Formula, Symmetry, Theory, Result
Na5BrI4, I4/mmm, GGA-PBEsol, electron effective mass 0.27 mₑ
SrCa3Zn, Cm, GGA-PBEsol, Debye temperature derived from elastic moduli 179.3 K